SiH2(OH)-GeH3 Si-Ge bond oxidation by peracetic acid (PAA) with HF in water, cluster model of SiGe (microsolvated by 3 additional waters, 1 M etchant with its components preassociated, oxidation via a stepwise route) was studied in LC-ωPBE-D3(BJ)/SMD//B3LYP-D4 (remark: this method missed its lab check; ωB97M-V's barriers for Ge and SiGe are far above those from measured etch rates), where its Gibbs energy barrier at 25 °C (largest rise from the reactants or any minimum reached first) equals 97.5 kJ/mol and its log10 of the Eyring rate per bond in s⁻¹ (25 °C, 1 mol/L of preassociated etchant) equals -4.3.
Within PBE0-D3(BJ)/SMD//B3LYP-D4, the SiF3-NHSiH3 + H2O reaction in aqueous solution (Si–N cleavage, silicon nitride cluster model) (alternative associative route rather than the lowest found, in neat water with 2 additional explicit waters) (remark: this method missed its lab check; rough, as a constrained structure stands in for a saddle; ωB97M-V's Si-N barriers are far below those from measured etch rates) is found to have a Gibbs energy barrier at 25 °C (largest rise from the reactants or any minimum reached first) of 38.0 kJ/mol.
Within ωB97M-V/C-PCM//B3LYP-D4, the reaction Ge(GeH3)(OH)F-GeH3 + OH⁻ (Ge-Ge cleavage, aqueous, Ge cluster model) (plus 3 explicit H2O, etchant conc. 1 M, proceeding associatively) (remark: this method missed its lab check; ωB97M-V's barriers for Ge and SiGe are far above those from measured etch rates) is found to have a Gibbs energy barrier at 25 °C (largest rise from the reactants or any minimum reached first) of 67.0 kJ/mol and a log10 of the Eyring rate per bond in s⁻¹ (25 °C, 1 mol/L of etchant) of 1.0.
Si-H bond oxidation by H2O2 together with NH3 in water, with the Si(SiH3)2(OH)-H cluster representing silicon (microsolvated by 3 additional waters, 1 M etchant with its components preassociated, oxidation via a stepwise route) was studied in ωB97M-V/C-PCM//B3LYP-D4 (remark: this method missed its lab check), where its Gibbs energy barrier at 25 °C (largest rise from the reactants or any minimum reached first) equals 104.1 kJ/mol and its log10 of the Eyring rate per bond in s⁻¹ (25 °C, 1 mol/L of preassociated etchant) equals -5.4.